First-principles data

clean GaN(0001̄)-(2×2) with Ga adatoms, neutral O atom on N's site, lateral cell area of 1.05 nm²
functional: rev-vdW-DF2//r2SCAN+rVV10
remark: r2SCAN+rVV10 missed its lab check; the polar slab has an unscreened field; the reference has a trapped carrier, so it depends on that one's depth
segregation energy from the fifth atomic layer to the top atomic layer (a threefold site) (negative if favourable): -1.09 eV